crystal  case  method  remark  result
C2 adsorbed on the Ir (211) facet  -  optB88-vdW//rev-vdW-DF2  the same calculation in rev-vdW-DF2 missed its lab check  formation energy (against CH4(g) and H2(g)) 2.62 eV
CH3CH2CHC adsorbed on the Ru (0001) facet  -  rev-vdW-DF2  this method missed its lab check  formation energy (against CH4(g) and H2(g)) 2.25 eV
a-In-Zn-O (In:Zn = 2:1) containing an Cl_i defect  relative to ½Cl2 with E_F at the conduction band minimum, for a site whose q = -1 configuration is chloride, Cl bridging Zn at 2.21 Å and In at 2.80 Å  HISS  a learned potential made the glass; not checked against measurements; one site in one model; includes a lasting rearrangement of the glass  formation energy (charge -1) -1.09 eV
MeCp adsorbed on Si-terminated ZrSi2(021) (axes c < a < b)  -  r2SCAN+rVV10//rev-vdW-DF2  the same calculation in rev-vdW-DF2 missed its lab check  formation energy (against CH4(g) and H2(g)) 6.14 eV
EtCp adsorbed on Si-terminated IrSi(011) (axes b < a < c)  -  r2SCAN+rVV10//rev-vdW-DF2  the same calculation in rev-vdW-DF2 missed its lab check  formation energy (against CH4(g) and H2(g)) 6.42 eV
substitutional fluorine impurity (F_O) in amorphous In-Ga-Zn-O of composition In:Ga:Zn = 5:1:3  mean across sites, E_F at CBM, reservoirs ½F2 and ½O2  HISS  a learned potential made the glass; not checked against measurements; some sites trap no further electrons; some of its traps are shallow in r2SCAN, and may ionise in a larger cell  formation energy (charge -1) 0.74 eV
interstitial O in amorphous InGaZnO4 (cooled at 3 K/ps)  at a site where it rests at charge 0 as a peroxide ion, with O bonded to Zn at 2.08 Å, Ga at 2.20 Å, Zn at 2.21 Å, and O bonded to Ga at 1.93 Å, In at 2.20 Å, Fermi level at the conduction band minimum, against ½O2  HSE  a learned potential made the glass; not checked against measurements, and a related check on crystals missed; one site in one model  formation energy (charge 0) 0.74 eV; formation energy (charge -2) -0.67 eV
F_i in a-In-Ga-Zn-O (In:Ga:Zn = 2:1:1)  site where it relaxes to a fluoride ion in the -1 charge state, F coordinated to two Zn (2.10, 2.19 Å) and one In (2.26 Å), Fermi level at the CBM, referenced to ½F2  HSE06 (relaxed in HSE06)  a learned potential made the glass; not checked against measurements; one site in one model  formation energy (charge -1) -2.92 eV